First-principles data

Formula & Symmetry & Case & Method & Computed minimum direct band gap [eV] & lab value \\
\hline
trigonal AgAlSe₂ & P3m1 & under uniaxial strain of +1% in the [11̄00] direction & DD-RSH-CAM & 2.027 & unstrained AgAlSe2 (chalcopyrite, I-42d): band gap 2.55 eV \\